First-principles data

[HSE06] Bi2WO6 (Aea2): magnetic moment = 0.00 μB per atom
[HSE06] rhombohedral Al3Mg3N5 (R3m, No. 160): magnetic moment = 0.00 μB per atom
[HSE06] orthorhombic WBaO3F2 (Pmmn, No. 59): magnetic moment = 0.00 μB per atom
[r2SCAN] hexagonal Hg5Pd3Na (P6/mmm, No. 191): magnetic moment = 0.00 μB per atom
[r2SCAN+U] Cu2O(SeO3) (C2/m): magnetic moment = 0.00 μB per atom [experiment: Cu2O(SeO3) (P213): saturation moment per atom 0.151 μB (single crystal, 5 K, magnetometry)]
[r2SCAN+U] orthorhombic perovskite lanthanum chromite: magnetic moment = 0.00 μB per atom
[r2SCAN+rVV10] trigonal GeSbSe (P-3m1, No. 164): magnetic moment = 0.00 μB per atom
[PBEsol] rhombohedral AlPt2Sr (R-3m, No. 166): magnetic moment = 0.00 μB per atom
[r2SCAN+rVV10] rhombohedral YLuGeAs (R3m, No. 160): magnetic moment = 0.00 μB per atom
[r2SCAN+rVV10] trigonal CdMg2As2 (P3m1, No. 156): magnetic moment = 0.00 μB per atom
[HSE06] ScInSe3 (Fddd): magnetic moment = 0.00 μB per atom
[r2SCAN] K2SeS4 (C2/c): magnetic moment = 0.00 μB per atom
[r2SCAN+rVV10] tetragonal TaTiSrKO6 (P4mm, No. 99): magnetic moment = 0.00 μB per atom
[HSEsol] orthorhombic NaSr2AlC4N8 (Pban, No. 50): magnetic moment = 0.00 μB per atom
[PBE0] Sr2TiGeO6 (Fm-3m): magnetic moment = 0.00 μB per atom
[r2SCAN+rVV10] orthorhombic CoPrCsS3 (Cmcm, No. 63) (remark: 4f moments left out): magnetic moment = 0.00 μB per atom
[r2SCAN] Tb6BeI12 (R-3) (remark: 4f moments left out): magnetic moment = 0.00 μB per atom
[r2SCAN+rVV10] triclinic H2Se4O9 (P1, No. 1): magnetic moment = 0.00 μB per atom
[r2SCAN] ScTi2N3 (P-3m1): magnetic moment = 0.00 μB per atom
[r2SCAN] BAsO3 (Pa-3): magnetic moment = 0.00 μB per atom
[r2SCAN] orthorhombic OsHo3O7 (C2221, No. 20) (remark: 4f moments left out): magnetic moment = 0.00 μB per atom
[PBEsol] orthorhombic Au3Ti (Pmmn, No. 59): magnetic moment = 0.00 μB per atom
[rev-vdW-DF2] rhombohedral Ca4O3 (R-3m, No. 166): magnetic moment = 0.00 μB per atom
[r2SCAN] D022 tantalum trialuminide (I4/mmm, No. 139): magnetic moment = 0.00 μB per atom
[r2SCAN] lithiowodginite (Ta3LiO8): magnetic moment = 0.00 μB per atom
[r2SCAN+rVV10] triclinic Sn4Si2Se3S5 (P1, No. 1): magnetic moment = 0.00 μB per atom
[r2SCAN+rVV10] orthorhombic ordered Hg0.25Cd0.75Se (Pmn21, No. 31): magnetic moment = 0.00 μB per atom
[r2SCAN+rVV10] Tl3HfS2 (R3m): magnetic moment = 0.00 μB per atom
[r2SCAN+rVV10] W3Mo (Pm-3n): magnetic moment = 0.00 μB per atom
[r2SCAN] PaReCo (Imma): magnetic moment = 0.00 μB per atom
[r2SCAN+rVV10] monoclinic InSbSe (P2/m, No. 10): magnetic moment = 0.00 μB per atom
[PBEsol] hexagonal CoTbGeH2 (P63/mmc, No. 194) (remark: 4f moments left out): magnetic moment = 0.00 μB per atom